Simulation summary

According to RPBE at r2SCAN's lattice, a vacancy of O next to interstitial H in ZrSiO4 in I41/amd (charge +1, Cs symmetry) (remark: the H fills the vacancy) has a hydrogen–silicon bond distance in the defect center of 1.524 Å.